{"compound": "CH3C(C)CH2(a) → CH3C(C)CH(a) + H(a) on the Ru(10-11) facet", "method": "harmonic transition-state theory on optB88-vdW//rev-vdW-DF2", "remark": "the same calculation in rev-vdW-DF2 missed its lab check on barriers", "log10 of the rate constant of the forward reaction in s⁻¹ at 200 °C": 10.8, "log10 of the rate constant of the forward reaction in s⁻¹ at 300 °C": 11.2, "log10 of the rate constant of the forward reaction in s⁻¹ at 400 °C": 11.6, "log₁₀(k_−1/s⁻¹), reverse step, per site with θ = 1 for each reacting adsorbate, T = 300 °C": 6.5}
{"compound": "the reaction Mo(cyclo[C(CHCH3)CHCHCHCHCH])(PhEt)* → Mo(PhEt)* + cyclo[C(CHCH3)CHCHCHCHCH]* on Mo(321)", "system": "PhEt: ethylbenzene", "method": "harmonic transition-state theory on optB88-vdW//rev-vdW-DF2", "remark": "the same calculation in rev-vdW-DF2 missed its lab check on barriers; close to its periodic image, so may depend on the cell's size; only an estimate, as no saddle converged", "log10 of the rate constant of the forward reaction in s⁻¹ at 200 °C": -5.3, "log10 of the rate constant of the forward reaction in s⁻¹ at 300 °C": -1.9, "log10 of the rate constant of the forward reaction in s⁻¹ at 400 °C": 0.4}